Computed values

gaseous Ru(CO)4(SMe2), name: tetracarbonyl(dimethyl sulfide)ruthenium | ωB97M-V//ωB97X-D3(BJ) | positive-ion energy change on relaxing from the neutral's geometry: -1.03 eV
isolated neutral C–Te diatomic system, lowest electronic state found, head-on collision, vs. center-of-mass energy | scalar-relativistic r2SCAN (remark: not checked against measurements) | internuclear separation at closest approach for E = 1000 eV: 0.4337 Å | internuclear separation at closest approach for E = 3000 eV: 0.2746 Å
3C-SiC:Te (F-43m, [Te] = 3.0×10²¹ cm⁻³, 6.25% of Si sites), periodic dopants in charge state q = 0, undoped lattice parameters from r2SCAN, w/o SOC | r2SCAN (remark: the same calculation in HSE06 missed its lab check) | calculated doping-induced band gap change between the host-like band edges: -0.139 eV
wurtzite Al0.75Sc0.25N alloyed with La at 8.33% of the cation sites, (0001) thin film under -2% biaxial strain, one quasirandom Al32Sc12La4N48 supercell | r2SCAN+rVV10 | average Born dynamical charge of N transverse to the c axis: -2.85 e | mean Z*_33 of N (3 ∥ c): -2.96 e
aqueous cleavage of the Si-B bond of SiH2(OH)-BH3⁻ (a cluster model of boron-doped silicon) by water, 3 additional explicit water molecules, pure water, direct pathway without an adduct | PBE0-D3(BJ)/SMD//B3LYP-D4 (remark: this method missed its lab check; the change with temperature is unreliable) | lg(k/s⁻¹) per bond from Eyring theory in pure H2O at 80 °C: -7.6 | lg(k/s⁻¹) per bond from Eyring theory in pure H2O at 160 °C: -5.3
the reactant complex of the gas-phase oxidative addition Mo(CH2CHCH2)Cp(CO) + H2O → MoH(CH2CHCH2)Cp(OH)(CO), singlet | ωB97M-V//ωB97X-D3(BJ) (remark: not checked against measurements) | relative enthalpy at 298 K (vs. separated reactants): -74.1 kJ/mol
Langmuir–Hinshelwood reaction Al(CH3)2* + Ti(N(CH3)2)2Cl2* → Al(CH3)2Cl* + Ti(N(CH3)2)2Cl* on the Al-terminated (110) facet of γ-phase TiAl | harmonic transition-state theory on r2SCAN+rVV10//rev-vdW-DF2 (remark: the same calculation in rev-vdW-DF2 missed its lab check on barriers; the slab's lower magnetic state isn't used) | lg(k_f/s⁻¹) at 200 °C, site-normalised, unit coverages: 6.6 | lg(k_f/s⁻¹) at 300 °C, site-normalised, unit coverages: 7.5 | lg(k_f/s⁻¹) at 400 °C, site-normalised, unit coverages: 8.1 | log10 of the reverse rate constant in s⁻¹ at 300 °C, per site at unit coverages: 4.9
a-InGaO (In:Ga = 1:1), O atom (bonded to 1 In and 2 Ga; 1.98 Å from the defect) at an O vacancy (charge +2; the missing O was bonded to 2 In and 1 Ga; nearest metals In at 2.1 Å, In at 2.7 Å, Ga at 3.0 Å, Ga at 3.1 Å and Ga at 3.2 Å) | LAK on r2SCAN geometries (remark: such values missed their lab check; a learned potential made the glass; includes a lasting rearrangement of the glass) | ¹⁷O quadrupolar coupling constant C_Q: -5.00 MHz
N on Si's site near the interface of HfO2/SiO2 on Si0.75Ge0.25(001) strained to Si, 2.7 Å beneath interface 1 in Si0.75Ge0.25, upper (001) Si0.75Ge0.25–SiO2 interface | r2SCAN (remark: one site in one model; one charge is only metastable; the same calculation in HSE06 missed its lab check) | thermodynamic charge transition level ε(+1/0) referenced to the Si0.75Ge0.25 valence band maximum: -0.55 eV
Pd2 cluster adsorbed on clean AlN(10-10), lowest-energy isomer identified, without surface reaction | PBEsol (remark: the same calculation in r2SCAN+rVV10 missed its lab check) | cluster binding energy per atom vs. separated adatoms on the surface (positive = bound): 0.21 eV | adatom detachment energy (one atom, final state an isolated adatom): 0.41 eV | E/atom above the bulk metal: 1.18 eV | cohesive energy per atom of the adsorbed cluster, including its bonding to the surface, vs. free atoms (positive = bound): 3.27 eV
a-GaZnO (Ga:Zn = 5:1), Ga atom (bonded to 5 O; 3.90 Å from the defect) at an O vacancy holding one H (charge +1; as H on metal; the missing O was bonded to 2 Ga and 2 Zn; nearest metals Ga at 1.9 Å, Zn at 2.0 Å, Zn at 2.3 Å, Ga at 2.4 Å and Ga at 3.2 Å) | HSE06 on r2SCAN geometries (remark: such values missed their lab check; a learned potential made the glass; the sign means little, as η is near 1) | C_Q (e²qQ/h) of ⁷¹Ga: 28.4 MHz
CH3NCH* → CH3NC* + H* on the Si/Ti-terminated C54-TiSi2(131) surface (lattice parameters a < b < c) | rev-vdW-DF2 | C–H distance in the transition state, breaking bond: 1.67 Å | abs(ν_imag) at the TS, rigid slab: 938 cm⁻¹ | net atomic Bader charges summed over the adsorbate in the transition state: -1.42 e | zero-point energy correction to the forward activation energy: -0.18 eV